InMe3 adsorbed on GaN(10-10), with one NH2 on each top Ga and one H on each top N, coverage 1.01 per nm², intact; r2SCAN+rVV10; minimum In-N distance between adsorbate In and surface N: 2.35 Å; largest change in In-C bond length on adsorption: 0.030 Å